Simulation summary

Formula & Symmetry & System & Functional & Remark & Result \\
\hline
interstitial sulfur impurity just beneath the (110) face of rhodium & - & 1.6 S atoms/nm², most stable site 2.15 to 4.3 Å deep & r2SCAN+rVV10 on rescaled rev-vdW-DF2 geometries & the same calculation in rev-vdW-DF2 missed its lab check on pure metals; metastable, as a structure with a displaced host atom lies lower & absorption energy (S taken from gaseous H2S minus H2, negative if exothermic) 2.14 eV; energy relative to S on the surface 4.68 eV \\
vacancy-compensated Tb-doped ZrO2 in the antipolar Pbca structure, 6.25% Tb on cation sites, 1.56% V_O on O sites & - & stress-free, one quasi-random Zr30Tb2O63 cell & DFT-PBEsol & not checked against measurements & shortest edge of the pseudocubic cell 5.041 Å; middle edge of the pseudocubic cell 5.102 Å; longest edge of the pseudocubic cell 5.262 Å \\
rocksalt-structured MgO/CaO superlattice with (111) interfaces & - & 2 and 2 cation planes in turn, stress-free, space group R-3m & r2SCAN+rVV10 & not checked against measurements & share of O in the valence band edge 0.98; share of Ca in the conduction band edge 0.91; share of O in the conduction band edge 0.08 \\
ordered Hf0.5Zr0.5O2 & #7 & (Mg_Hf + Y_Hf) complex, polar orthorhombic phase, Hf and Zr in alternate (001) planes, charge 0, spin 1/2, about C1 symmetry, nucleus: Mg with 6 O at 1.98 to 2.32 Å, part of the defect, 3.04 Å from the atom with the most spin & DFT-HSE06 & a lower, rearranged state exists & quadrupole coupling eQVzz/h of ²⁵Mg 9.49 MHz; field-gradient asymmetry η 0.43; net spin on the atom (in its Voronoi cell) 0.001 electrons \\
amorphous InGaZnO4 surface with 6.9 OH groups per nm² & - & band of the symmetric Al-C stretch of CH3 bonded to Al (mixed with the rock of CH3 bonded to Al; one mode per cell) at the reacting site before the step O-H* + O-AlMe2* → (O)2AlMe* + CH4 (earlier: AlMe3 monomer binds at O-H and loses Me as CH4), 1.2 nm² cell & DFT-PBEsol & not checked against measurements; one small patch, and a learned potential made the glass & infrared intensity (per cell, field normal to the surface) 0.1 km/mol \\
reaction Al(CH3)2Cl* + RuCl4* → Al(CH3)2Cl2* + RuCl3* on the Al/Ru-terminated RuAl(110) surface & - & - & harmonic transition-state theory on optB88-vdW//rev-vdW-DF2 & the same calculation in rev-vdW-DF2 missed its lab check on barriers; close to its periodic image, so may depend on the cell's size; only an estimate, as no saddle converged; further bonds break past the saddle & log10 of the forward rate constant in s⁻¹ (200 °C, per site at unit coverages) -2.6; log10 of the forward rate constant in s⁻¹ (300 °C, per site at unit coverages) 0.1; log10 of the forward rate constant in s⁻¹ (400 °C, per site at unit coverages) 2.0 \\
amorphous In-Ga oxide (In:Ga = 1:1) & - & H atom (of a hydroxyl; nearest O at 0.996 and 1.60 Å; its O has Ga at 1.87 Å (which has 4 O), In at 2.16 Å (5 O)) at interstitial H (charge +1; as a hydroxyl; nearest metals Ga at 2.3 Å, Ga at 2.5 Å, In at 2.7 Å, In at 2.8 Å and Ga at 3.3 Å) & LAK on r2SCAN geometries & such values missed their lab check, which had only other elements; a learned potential made the glass; includes a lasting rearrangement of the glass & quadrupole coupling C_Q of ²H 0.197 MHz; field-gradient asymmetry η 0.10 \\
m-ZrO2(-111) surface hydroxylated with 4.5 bridge-bonded OH per nm² & - & reaction O-H* + TaCl5 → O-TaCl4* + HCl (first ligand exchange), 1.33 nm² cell & HSE06-D3(BJ)//r2SCAN+rVV10 & r2SCAN+rVV10 missed its lab check on barriers; a more strongly bound state lies off this path; the saddle covers only part of the step & activation barrier (largest rise from a minimum to a saddle) 0.44 eV \\